compound  symmetry  method  result
Rb3Nb2AsSe11  Cc  r2SCAN+rVV10 shifted to the HSE06 gap  n (E ∥ b, λ = 589 nm) 2.99; n (λ = 589 nm, E at 39° to c) 3.17; n(589 nm) at 29° from the a axis 3.63
AgPbScF6  P-31c  r2SCAN shifted to the HSE06 gap with spin–orbit coupling  refractive index at 589 nm (E ⊥ c) 1.64; refractive index at 589 nm for light polarized along c 1.63
CaPu4O12  C2/m  r2SCAN shifted to the HSE06 gap  n (λ = 589 nm, E at 5° to c) 2.33; n (E ∥ b, λ = 589 nm) 2.86; refractive index at 589 nm nearly normal to the bc plane 3.08
CsNaLiH3  Cmcm  r2SCAN shifted to the HSE06 gap  refractive index for 589 nm light polarised parallel to the a-axis 1.81; n (E ∥ b, λ = 589 nm) 1.81; refractive index at 589 nm for light polarized along c 1.82
Sr6Sb2O11  P1  r2SCAN shifted to the HSE06 gap  index of refraction at 589 nm along a principal axis tilted 3° from b 1.84; n(589 nm) at 33° from the a axis 1.84; refractive index at 589 nm approximately along c* 1.86
RbBe2MoF8  R-3  r2SCAN+U shifted to the HSE06 gap  refractive index at 589 nm (E ⊥ c) 1.46; refractive index at 589 nm for light polarized along c 1.47
PrNdH2I4  P-6m2  r2SCAN+rVV10 shifted to the HSE06 gap  refractive index at 589 nm (E ⊥ c) 2.41; refractive index at 589 nm for light polarized along c 2.38
Cs2UI4F2  C2/m  r2SCAN+U shifted to the HSE06 gap  n (λ = 589 nm, E at 45° to c) 1.69; n(589 nm) at 41° from the a axis 1.82; n (E ∥ b, λ = 589 nm) 1.83
La4MnOS6  P63mc  r2SCAN shifted to the HSE06 gap  refractive index at 589 nm (E ⊥ c) 2.57; refractive index at 589 nm for light polarized along c 2.61
Ba3SrPa2O9  C2  r2SCAN shifted to the HSE06 gap  n (λ = 589 nm, E at 25° to c) 1.94; n(589 nm) at 24° from the a axis 1.95; n (E ∥ b, λ = 589 nm) 1.96
BaLuCuS3  Cmcm  r2SCAN shifted to the HSE06 gap  refractive index for 589 nm light polarised parallel to the a-axis 2.59; n (E ∥ b, λ = 589 nm) 2.51; refractive index at 589 nm for light polarized along c 2.58
C8H12N2O2  P21/c  r2SCAN+rVV10 shifted to the HSE06 gap  n(589 nm) at 10° from the a axis 1.61; n (E ∥ b, λ = 589 nm) 2.09; n (λ = 589 nm, E at 18° to c) 2.09
Rb4Np3PuO12  Fmmm  r2SCAN shifted to the HSE06 gap  refractive index for 589 nm light polarised parallel to the a-axis 2.26; n (E ∥ b, λ = 589 nm) 2.46; refractive index at 589 nm for light polarized along c 2.49
Sr3Bi2Se6  R-3m  r2SCAN shifted to the HSE06 gap with spin–orbit coupling  refractive index at 589 nm (E ⊥ c) 3.54; refractive index at 589 nm for light polarized along c 3.37
AmTiSbO6  P312  r2SCAN shifted to the HSE06 gap  refractive index at 589 nm (E ⊥ c) 2.08; refractive index at 589 nm for light polarized along c 2.04
Ca3GeTe4  Pmn21  r2SCAN+rVV10 shifted to the HSE06 gap  refractive index for 589 nm light polarised parallel to the a-axis 3.26; n (E ∥ b, λ = 589 nm) 3.64; refractive index at 589 nm for light polarized along c 3.63
GaSnI2Cl  Cmcm  r2SCAN+rVV10 shifted to the HSE06 gap  refractive index for 589 nm light polarised parallel to the a-axis 3.08; n (E ∥ b, λ = 589 nm) 2.98; refractive index at 589 nm for light polarized along c 2.65
Ba2IrO4  P4/mmm  r2SCAN shifted to the HSE06 gap  refractive index at 589 nm (E ⊥ c) 2.28; refractive index at 589 nm for light polarized along c 2.08
C8H20BiCuI5N  P-1  r2SCAN+rVV10 shifted to the HSE06 gap  n(589 nm, E nearly ⊥ ac) 2.08; refractive index at 589 nm approximately along c* 2.10; n(589 nm) at 8° from the a axis 2.19
Rb2ZrSe3  Cmcm  r2SCAN+rVV10 shifted to the HSE06 gap  refractive index for 589 nm light polarised parallel to the a-axis 2.27; n (E ∥ b, λ = 589 nm) 2.34; refractive index at 589 nm for light polarized along c 3.26
PbPuTiO6  P-31c  r2SCAN shifted to the HSE06 gap  refractive index at 589 nm (E ⊥ c) 2.58; refractive index at 589 nm for light polarized along c 2.24
3R-copper(I) aluminate  -  r2SCAN shifted to the HSE06 gap  refractive index at 589 nm (E ⊥ c) 2.36; refractive index at 589 nm for light polarized along c 1.99
FrBe2(BO3)F2  R32  r2SCAN shifted to the HSE06 gap  refractive index at 589 nm (E ⊥ c) 1.55; refractive index at 589 nm for light polarized along c 1.51
MgCd2(PO4)2  P-1  r2SCAN shifted to the HSE06 gap  n(589 nm) at 51° from the a axis 1.69; index of refraction at 589 nm along a principal axis tilted 32° from b 1.70; n (λ = 589 nm, E at 47° to c) 1.71